PBEsol+SOC predicts that half-Heusler NdNiBi has a near-Fermi-level density of states (DOS, window half-width ≈ 0.2 eV) of 1.863 states/eV per atom, a largest local spin magnetic moment μ_spin of 2.924 μ_B and a magnitude of the largest atomic orbital magnetic moment of 2.584 μ_B.

DFT-PBEsol gives Ge₂MnReO₆ (Fm-3m) (remark: doubtful) a near-Fermi-level density of states (DOS, window half-width ≈ 0.2 eV) of 0.470 states/eV per atom, a spin polarization P close to the Fermi level of 11.58 % and a largest local spin magnetic moment μ_spin of 2.525 μ_B.

DFT-HSE06 predicts that La2ZrO2 (I4/mmm) has a near-Fermi-level density of states (DOS, window half-width ≈ 0.2 eV) of 0.843 states/eV per atom, a polycrystalline shear modulus in the Voigt-Reuss-Hill approximation of 23.05 GPa, a Young's modulus E in the Hill approximation of 59.18 GPa, a c11 of 92.88 GPa, a c12 of 38.35 GPa and a c13 of 26.64 GPa.

DFT-r2SCAN gives MgHg₂SeTe₂ (Immm) a near-Fermi-level density of states (DOS, window half-width ≈ 0.2 eV) of 0.382 states/eV per atom.

DFT-PBEsol gives Ag₂CuAu₂ (I4mm) (lattice parameters set to Ag₂CuIn₂ values) a near-Fermi-level density of states (DOS, window half-width ≈ 0.2 eV) of 0.330 states/eV per atom.

DFT-r2SCAN gives BaCaScTiO₆ (F-43m) a near-Fermi-level density of states (DOS, window half-width ≈ 0.2 eV) of 0.580 states/eV per atom.

DFT (LDA) gives Mn₄GaTl (Cmmm) a near-Fermi-level density of states (DOS, window half-width ≈ 0.2 eV) of 1.036 states/eV per atom.

AM05 gives Sc₄RuCo (I422) (external pressure of 2 GPa) a near-Fermi-level density of states (DOS, window half-width ≈ 0.2 eV) of 1.052 states/eV per atom.